β-Si3N4(0001) with 6.0 NH2 and 6.0 NH per nm², etch step (*N)2(*NH)Si(SH) + HCl(g) → (*N)2(*NH)SiCl + H2S(g) (HCl replacing SH), 1.50 nm² cell; RPBE//r²SCAN+rVV10 (remark: r2SCAN+rVV10 missed its lab check on barriers; a higher saddle may lie on the way; a lower path may exist; the saddle may be that of another motion); transition-state energy (relative to the separated reactants): 1.39 eV; reverse barrier (from the adsorbed products): 1.78 eV
anatase TiO2 [I41/amd], aluminum-fluorine pair (Al_Ti–F_O), charge +1, spin 1/2, about C1 symmetry, nucleus: Ti with 6 O at 1.88 to 2.28 Å, 2.28 Å from the atom with the most spin; HSE06 (remark: a lower, rearranged state exists); isotropic ⁴⁷Ti hyperfine coupling a: 1.78 MHz; axial ⁴⁷Ti hyperfine coupling b (A∥ = a + 2b): -0.04 MHz; quadrupole coupling eQVzz/h of ⁴⁷Ti: 28.8 MHz; field-gradient asymmetry η: 0.04; net spin on the atom (in its Voronoi cell): -0.010 electrons; net s spin on the atom (in its PAW sphere): -0.001 electrons
hexagonal GeO2, phosphorus-yttrium pair (P_Ge–Y_Ge), charge +1, spin 1/2, about C1 symmetry, nucleus: Y with 6 O at 2.04 to 3.00 Å, part of the defect, 2.48 Å from the atom with the most spin; DD-PBE0 on HSE06 geometries (remark: a lower, rearranged state exists); net spin on the atom (in its Voronoi cell): -0.006 electrons
ceria (CeO2) [Fm-3m], oxygen vacancy, spin-polarized, total moment 1 μB at charge state +1 and 2 μB at charge state 0; DD-r²SCAN; transition level above valence band (+1/0): 3.04 eV; transition level below conduction band (+1/0): 0.56 eV
α-cristobalite SiO2(101) with 4.9 single silanols per nm², Si atom (in C3H9ClSbSeSi; bonded to 3 C and Se) of the adsorbed product of the step O-SbCl2* + Se(SiMe3)2 → O-SbCl(Se(SiMe3))* + SiMe3Cl (earlier: SbCl3 binds at O-H and loses Cl as HCl), coverage 0.61 per nm²; r²SCAN ΔSCF on r²SCAN+rVV10 geometries (remark: its lab check passed, but had no case like this; the product may have lower forms); initial-state part of the Si 2p3/2 shift (relative to the substrate's own line): -1.91 eV
zinc-blende BN, boron on the nitrogen site, charge 0, spin 1, about Cs symmetry, nucleus: N with 4 B at 1.56 to 1.57 Å, 2.53 Å from the atom with the most spin, mean of 2 alike; PBEsol on HSE06 geometries (remark: the ground state is unsure); isotropic ¹⁴N hyperfine coupling a: 4.06 MHz; axial ¹⁴N hyperfine coupling b (A∥ = a + 2b): 1.51 MHz; quadrupole coupling eQVzz/h of ¹⁴N: -0.20 MHz; net spin on the atom (in its Voronoi cell): 0.051 electrons
interstitial W atom in organosilicate glass (SiCOH) with 25% CH2 bridges, total charge 0, sample mean over the set of cells; HSE06 on r²SCAN geometries (remark: not checked against measurements; the glass is a bond-switching model; an electronic state is unsure; a saddle is unconfirmed; a lower path may be missing); barrier to migrate 10 Å from its lowest site: 3.68 eV
Sn-N cleavage by aqueous OH⁻ etchant on surface-oxidized Sn nitride (surface cluster model SnF3-NHSn(OH)3), 3 more waters included explicitly, 1 mol dm⁻³ etchant, proceeds by hydrolysis; PBE0-D3(BJ)/SMD//B3LYP-D4 (remark: this method missed its lab check; the change with temperature is unreliable; rough, as its top isn't a saddle; the metal has fewer neighbors than in many solids, so may react far more easily than its film; the metal may hold too few waters; ωB97M-V's barriers on metals are below measured ones; forms with a further bridge, which can be much lower, were left out); log10 of the Eyring rate per bond in s⁻¹ (80 °C, 1 mol/L of etchant): -0.1
a single Sn adatom at a B step (with a triangular microfacet) of Ru(0001); transition-state theory on RPBE with PBEsol's prefactor (remark: the same calculation in r2SCAN+rVV10 missed its lab check on barriers; the prefactor is assumed, and may be tenfold off); rate per path of descending the step by exchange (25 °C): 0.017 s⁻¹; rate per path of descending the step by exchange (100 °C): 11 s⁻¹; rate per path of descending the step by exchange (250 °C): 16000 s⁻¹; rate per path of descending the step by exchange (400 °C): 960000 s⁻¹
bixbyite In2O3, hafnium-vacancy pair (Hf_In–V_O), 6-fold O-coordinated In site, mean distance 2.19 Å, total magnetic moment 0 μB for q = +3 and 1 μB for q = +2; HISS (remark: the pair isn't bound at some charges; the host also self-traps holes; such values missed their lab check); emission width at 0 K (hole capture at charge +2): 0.45 eV
a-GaZnO (Ga:Zn = 1:2), mean spectrum of 56 random O atoms, without defects, with a broadening of 1 eV, energy calibration based on the measured peak position of ZnO; r²SCAN with a full core hole (remark: such values missed their lab check; a learned potential made the glass); onset of the O K-edge absorption (where the cross-section reaches 0.25 Mb): 532.40 eV; centroid of the O K-edge absorption (over 528 to 548 eV): 538.67 eV; peak energy of the O K-edge absorption (the only peak): 534.8 eV
Re [P63/mmc], vacancy-mediated yttrium diffusion, substitutional on the Re site, paired with V_Re; r2SCAN (remark: not checked against measurements); migration barrier (along [001]): 2.04 eV; upper bound on the migration barrier (in all three dimensions): 2.08 eV; top of the highest hop in which the guest moves (above the lowest guest-vacancy pair): 2.04 eV
vapor-phase reaction between the acetylacetonato complex Cu(acac) and NH3 yielding CuH(acac)(NH2), acac: acetylacetonate; PW6B95-D3(BJ) on a saddle from the learned potential OrbMol-v2 (remark: not checked against measurements; DFT didn't confirm this saddle); transition-state electronic energy relative to the separated reactants (singlet path): 89.7 kJ/mol
AlH3(N(CH3)3) adsorbed on Al/Ir-terminated IrAl(110) precovered with 2.9 PF3 per nm², 1.02 nm² cell; rev-vdW-DF2 (remark: a bond is so stretched that an adsorbate may be little more than its pieces; it may split as it lands); net Bader charge on the adsorbate: 0.94 e; work function change on adsorption: -1.64 eV; highest harmonic wavenumber of the adsorbate: 3094 cm-1
gas-phase adduct of Ti(CH3)Cl3 with HCOOH preceding protonolysis to Ti(HCOO)(CH3)Cl2 and HCl, in the singlet electronic state; PBE0-D3(BJ)//ωB97X-D3(BJ) (remark: not checked against measurements); enthalpy at 298 K relative to the separated reactants: -40.7 kJ/mol
m-HfO2, nitrogen-tin pair (N_O–Sn_Hf), charge 0, spin 1/2, on the O site with 3 Hf at a mean 2.08 Å, about C1 symmetry, nucleus: Sn with 5 O at 2.03 to 2.15 Å and 1 N at 2.06 Å, part of the defect, 2.06 Å from the atom with the most spin; HSE06 (remark: this charge is never the stable one; the isotropic part lacks core polarization); principal ¹¹⁹Sn hyperfine value (smallest in size): 466 MHz; principal ¹¹⁹Sn hyperfine value (middle in size): 477 MHz; principal ¹¹⁹Sn hyperfine value (largest in size): 502 MHz
ZrSiO4 [I41/amd], nitrogen substituting for oxygen; HSE06 (remark: an unsure finite-size correction; the carriers may be the host's own; a charge may not be stable; the host's gap may be too narrow; not checked against measurements); transition level above valence band (+5/+4): 0.45 eV; transition level below conduction band (+5/+4): 6.01 eV
thermal ALD of Rh on Rh(211) from Rh(CH2CHCHCH2)Cp, then O2, then H2, doses: 10 Pa for 2 s then 100 Pa for 10 s then 100 Pa for 10 s, with 5 s purges; a mean-field microkinetic model on RPBE//rev-vdW-DF2 (worse than guessing on published processes) (remark: this model missed its lab check; every site acts as a step edge in the model; the precursor already loosens a ligand as it lands; the model has no sink for the precursor's carbon, so any that stays limits growth; saturation is unsure, as dense layers rebuild the surface; the window has gaps; near this end, the cycles swing, perhaps falsely, and their mean is taken); lowest temperature of the ALD window (scanned from 50 to 400 °C): 50 °C
aqueous [MoO(NO3)(OH)2(H2O)2], distorted octahedral, doublet, ligand bound by 1 O; ligand, in any protonation state: nitrate; ωB97M-V/SMD//B3LYP-D4 with no outer waters; spin population on Mo: 0.99
individual hydrogen adatom on the surface of monolayer 1T-ZrS2; transition-state theory on rev-vdW-DF2 with r²SCAN+rVV10's prefactor (remark: the same calculation in r2SCAN+rVV10 missed its lab check on barriers); rate per path of hopping in the easiest direction (25 °C): 100000 s⁻¹; rate per path of hopping in the easiest direction (100 °C): 3.9e+06 s⁻¹; rate per path of hopping in the easiest direction (250 °C): 2.6e+08 s⁻¹; rate per path of hopping in the easiest direction (400 °C): 2.8e+09 s⁻¹
Ni2Si growth by thermal ALD from alternating pulses of Ni(CH2CHCH2)2 (first) and SiH2Cl2 (second) on a δ-Ni2Si(100) substrate with Ni termination (cell axes b < a < c), doses: 10 Pa for 2 s then 100 Pa for 10 s, with 5 s purges; a mean-field microkinetic model on rev-vdW-DF2 (worse than guessing on published processes) (remark: this model missed its lab check; growth from the precursor alone may be false; the precursor already loosens a ligand as it lands; the model has no sink for the precursor's carbon, so any that stays limits growth; some by-products' volatility is assumed; by-products leave only because the model's crowding weakens their binding; unlimited, CVD-like growth from an endless supply of gas, off the film's composition, with solid C favoured; the amount may depend on the film's assumed reach); net Ni growth per cycle (300 °C): 580 atoms/nm²
ZrSe2-supported ZrSSe layer (S-Zr-Se upward) in AbC AcB registry, site order bottom to top, uppercase = anion, coherently strained layers; LDA (remark: not checked against measurements; rough, as the gap is nearly or fully closed); interlayer spacing between the facing atomic planes: 2.885 Å; electrostatic potential step (vacuum above minus below): 3.9 mV; interlayer shear mode of rigid layers: 13.7 cm-1; interlayer breathing mode of rigid layers: 34.8 cm-1
bare Au(111) surface, ordered monolayer of the sulfonic acid C18H38O3S (R-SO3H → RSO3* + ½ H2, R = octadecyl); rev-vdW-DF2 (remark: not checked against measurements; without the herringbone reconstruction; a small difference, which magnifies errors); reaction energy per added molecule (on going from 3.43 to 3.92 per nm², negative if favourable): -1.6 eV; reaction energy per added molecule (on going from 3.92 to 4.58 per nm², negative if favourable): -2.1 eV
C2H5 on Ir(111) with 2.5 Me-amd nm⁻² preadsorbed, 1.61 nm² cell, Me-amd: N,N'-dimethylacetamidinate; optB88-vdW//rev-vdW-DF2 (remark: the same calculation in rev-vdW-DF2 missed its lab check on clean surfaces; the clean surface's cell may differ in width); change in adsorption energy from the clean surface (positive if weaker): -0.02 eV
interstitial H near the Al2O3/In0.5Ga0.5As(110) interface, 8.0 Å into the In0.5Ga0.5As from interface 2, the lower (110) face of In0.5Ga0.5As against Al2O3, bonded to 1 As at charge +1, bonded to 1 Ga at charge -1; HSE06 (remark: one site in one model; one charge is only metastable; its depth differs with its charge; this method missed its lab check; includes rebonding); mass-weighted displacement ΔQ between the charge states (+1/0): 13.9 amu^½ Å
the reaction Al(C2H5)Br* → AlBr* + C2H5* on Al-terminated D023-ZrAl3(110); harmonic transition-state theory on r²SCAN+rVV10//rev-vdW-DF2 (remark: the same calculation in rev-vdW-DF2 missed its lab check on barriers); log10 of the forward rate constant in s⁻¹ (200 °C): 8.1; log10 of the forward rate constant in s⁻¹ (300 °C): 8.8; log10 of the forward rate constant in s⁻¹ (400 °C): 9.3; log10 of the backward rate constant in s⁻¹ (300 °C, per site at unit coverages): 11.9
monoclinic HfO2(001)/amorphous SiO2 stack, added F atom (bonded to 1 Si at 1.67 Å; 1.5 Å into the amorphous SiO2 from the interface) at an O vacancy with added 2 F (charge -2; 0.2 Å into the amorphous SiO2 from the interface) in a stack; PBEsol ΔSCF on HSE06 geometries (remark: atoms' shifts narrowly missed their lab check; one small model of the interface; atoms move off their sites); core-level F 1s binding energy (from the valence band maximum of monoclinic HfO2, calibrated to one measured line): 681.36 eV
a-InZnO (In:Zn = 5:1), O atom (bonded to 3 In; 3.52 Å from the defect) at an O vacancy holding two H (charge +2; as one H on metal and a hydroxyl; the missing O was bonded to 3 In; nearest metals In at 2.0 Å, In at 2.1 Å, In at 2.3 Å, Zn at 3.4 Å and In at 3.6 Å); HSE06 on r²SCAN geometries (remark: such values missed their lab check; a learned potential made the glass); quadrupole coupling C_Q of ¹⁷O: 3.96 MHz
a-InZnO (In:Zn = 1:3), 11 O atoms (those within 4 Å of the defect) at interstitial H (charge -1; as H on metal; nearest metals In at 1.8 Å, Zn at 2.5 Å, Zn at 2.6 Å, Zn at 2.7 Å and Zn at 3.2 Å); r2SCAN (remark: not checked against measurements; a learned potential made the glass; usually not the lowest form at this charge; without the cell's charged background, about 0.2 eV higher per unit of positive charge); mean initial-state O 1s binding-energy shift (relative to the same atoms without the defect): -0.14 eV
aqueous Si–Si hydrolysis of the silicon model cluster Si(SiH3)F2–SiH3, associative pathway in pure water, 2 extra explicit H2O; DLPNO-CCSD(T)/CBS//B3LYP-D4 plus ωB97M-V/SMD solvation (remark: this method missed its lab check); Gibbs energy of the reactant complex relative to the separated reactants (25 °C): 26.7 kJ/mol; Gibbs energy of the first transition state relative to the separated reactants (Si-O forms and H transfer, 25 °C): 76.1 kJ/mol; Gibbs energy of the intermediate relative to the separated reactants (adduct, 25 °C): 52.3 kJ/mol; Gibbs energy of the second transition state relative to the separated reactants (Si-Si breaks and 2 H transfers, 25 °C): 107.1 kJ/mol; Gibbs energy of the product complex relative to the separated reactants (25 °C): -98.6 kJ/mol
β-phase ZrF4(100), ligand transfer F* + SOCl2 → Cl* + SOFCl, which hands Cl to a top Zr atom (originally bonded to 6 F), in-plane supercell area: 1.54 nm2; rev-vdW-DF2//r²SCAN+rVV10 (remark: not checked against measurements); adsorption energy before reaction (negative if bound): -0.77 eV; reaction energy (from the separated reactants to the separated products): 0.29 eV; reaction energy (from the separated reactants to the adsorbed products, before desorption): 0.01 eV; desorption energy of the gaseous product: 0.28 eV
gas-phase oxidative addition IrCp + H2O → IrHCp(OH); r²SCAN-D4//ωB97X-D3(BJ) (remark: the same calculation in ωB97M-V missed its lab check on activation energies; strong spin-orbit coupling is left out); activation enthalpy at 298 K (from separated reactants, triplet path): -64.4 kJ/mol